Calculated properties

According to r²SCAN, AgHg2PdF8 (P2/m) has a formation enthalpy of -1.5 eV/atom.
According to r²SCAN+rVV10, C5H6N2O4 (C2/c) has a hole eff. mass (b direction) of 6.8 m_e, a hole effective mass at 14° from [10−1] of 9.6 m_e and a hole effective mass at 6° from [101] of 13 m_e.
According to r²SCAN, Ba2AgGa (P4/mmm) has an interband ε_2 at 3 eV of 6.6 and an interband ε_2 at 5 eV of 4.3.
According to r²SCAN, TiNiRuAl (F-43m) has a B_0 of 197 GPa.
According to r²SCAN+rVV10, Cs3AcU2Se6 (C2/m) has a conduction-band density-of-states effective mass of 0.59 m_e, a conduction-band effective DOS at 300 K of 1.2e+19 cm^-3, a CB1–CB2 separation within the CBM spin channel of 0.37 eV, an energy separation to the opposite-spin conduction band minimum of 0.24 eV, an effective mass of holes of 7.6 m_e and a DOS effective mass m*_DOS (holes) of 6.9 m_e.
At the r²SCAN level, Ti2CoIr2CuGa2 (P-4m2) shows a modulus of the cobalt nuclear quadrupole coupling e²Qq/h of 1.52 MHz, a highest nuclear quadrupole resonance frequency of cobalt of 0.325 MHz, a main component V_zz of the EFG tensor at Cu of -0.34 ×10²¹ V/m², a η of the EFG at Cu of 0.00, a modulus of the copper nuclear quadrupole coupling e²Qq/h of 1.79 MHz and a highest nuclear quadrupole resonance frequency of copper of 0.896 MHz.
According to HSE06, VSi2O6 (Pbca) has a computed smallest valence-to-conduction band separation at the same k-point of 2.78 eV.
At the r²SCAN+U level, BaSmFe2O5 (P4/mmm) shows a B_0 of 146 GPa.